Computed values

ordered Sn0.2Si0.3Ge0.5 [I-4m2] / SevenNet-l3i5 (machine-learned potential) / E_f: 0.04 eV/atom
SnPbAs2 [I-42d] / GGA-PBE (remark: doubtful: it includes the strain energy of another functional's geometry) / E_f: 0.10 eV/atom
Ga4Sb3As [P-43m] / GGA-PBE / E_f: -0.19 eV/atom
Bi2SnMg [R3m] / GGA-PBEsol / E_f: 0.00 eV/atom
cubic PbBaO3 / GGA-PBE / E_f: -1.64 eV/atom
SnTiPbSrO6 [Pmmm] / GGA-PBEsol / E_f: -2.34 eV/atom
GaInSeTe [Cm] / MACE-MPA-0 (machine-learned potential) / E_f: -0.35 eV/atom
TiV2NbO8 [Cmmm] / DFT-LDA (remark: doubtful: it includes the strain energy of another functional's geometry) / E_f: -3.02 eV/atom
W2V2S5Te3 [Cm] / r²SCAN+rVV10 / E_f: -0.70 eV/atom
ordered Ta0.5Nb0.5N [P3m1] / PET-OMat-S (machine-learned potential) / E_f: -0.75 eV/atom
Sn2Ni2K2O7 [P-31m] / PBE+U / E_f: -1.68 eV/atom
ordered In0.75Al0.25Sb [Pmmm] / GGA-PBEsol / E_f: 0.08 eV/atom
Tl2Ru [I41/amd] / GGA-PBEsol (remark: doubtful: it includes the strain energy of another functional's geometry) / E_f: 0.58 eV/atom
RuAlLa2Se6 [P4/mmm] / GGA-PBEsol (remark: doubtful: it includes the strain energy of another functional's geometry) / E_f: -0.96 eV/atom
NbTi2C2N [I4mm] / WC (remark: doubtful: it includes the strain energy of another functional's geometry) / E_f: -1.27 eV/atom
CoCdSeTe [Cm] / PET-OMat-S (machine-learned potential) / E_f: -0.17 eV/atom
HfBe12 [I4/mmm] / GGA-PBE / E_f: -0.15 eV/atom
PbZnTe2 [P-4m2] / PET-MAD-S 1.6+D3(BJ) (machine-learned potential) / E_f: -0.33 eV/atom
AgCo [Cmmm] / revTPSS (remark: doubtful: it includes the strain energy of another functional's geometry) / E_f: 0.48 eV/atom
Y3ScO6 [P-3m1] / MACE-MPA-0 (machine-learned potential) / E_f: -3.49 eV/atom
SC16 AlAs / SCAN / E_f: -0.43 eV/atom; vs experiment: AlAs (F-43m): formation enthalpy = -29 kcal/mol
ZnSnS2 [P4/mmm] / DFT-LDA / E_f: -0.13 eV/atom
CuLiH2 [P63/mmc] / r²SCAN+D3(BJ) (remark: doubtful: it includes the strain energy of another functional's geometry) / E_f: -0.07 eV/atom
Cd3S2Se [I-4m2] / LAK / E_f: -0.91 eV/atom